Simulation summary

At the r2SCAN-D4//ωB97X-D3(BJ) level, the gas-phase dissociation GaMe(iBu) → Ga(iBu) + CH3 (remark: not checked against measurements) shows a bond cleavage energy at 0 K of 1.51 eV. At the ωB97M-V//ωB97X-D3(BJ) level, the gas-phase dissociation MoOCl(NEtMe) → MoO(NEtMe) + Cl (remark: not checked against measurements; a ground state's spin is unsure) shows a bond cleavage energy at 0 K of 4.47 eV. According to B2GP-PLYP-D3(BJ)//ωB97X-D3(BJ), the reaction AsH₂(SH)(g) → AsH(SH)(g) + H(g) (remark: not checked against measurements) has a bond cleavage energy at 0 K of 2.78 eV. At the ωB97M-V//ωB97X-D3(BJ) level, the reaction AsH₂Br(g) → AsH₂(g) + Br(g) (remark: not checked against measurements) shows a bond cleavage energy at 0 K of 2.52 eV.